Calculated properties

Crystal, Symmetry, System, Functional, Result
Ru4Cu3O12, Im-3, "tin dopant on a ruthenium site, 25% Sn substitution", hybrid DFT (HSE06), mean density of states in a window of roughly ±0.4 eV centred on E_F 0.168 states/eV per atom
Ta2Mo4C5, P1, -, hybrid DFT (HSE06), mean density of states in a window of roughly ±0.4 eV centred on E_F 0.342 states/eV per atom
Hf5TiC6, P4/mmm, "Y substituting for Hf (site 3 of 3), 1 in 20", DFT-PBEsol, mean density of states in a window of roughly ±0.4 eV centred on E_F 0.160 states/eV per atom
Mg2Ti3AlS8, R-3m, "neutral S vacancy (next to 1 Al, 1 Mg and 2 Ti), 28-atom cell", DFT-PBEsol, mean density of states in a window of roughly ±0.4 eV centred on E_F 0.530 states/eV per atom; spin polarization near the Fermi level 26.51 %; M_tot per cell 4.521 Bohr magnetons; max. atomic spin moment m_s 0.605 Bohr magnetons
MgY4Te5, I4/m, -, v2-sregTM, mean density of states in a window of roughly ±0.4 eV centred on E_F 0.595 states/eV per atom
Pt5In, P-62m, "silver dopant on a platinum site (next to 2 In and 10 Pt), 1/30 substitution", hybrid DFT (HSE06), mean density of states in a window of roughly ±0.4 eV centred on E_F 0.692 states/eV per atom
Ca2IrAgC, P4/mmm, -, hybrid DFT (HSE06), mean density of states in a window of roughly ±0.4 eV centred on E_F 0.288 states/eV per atom
MgIn12Sn3, P4/mmm, "neutral tin-on-indium antisite (site 4 of 5), 32 atoms/cell", DFT (r2SCAN), mean density of states in a window of roughly ±0.4 eV centred on E_F 0.413 states/eV per atom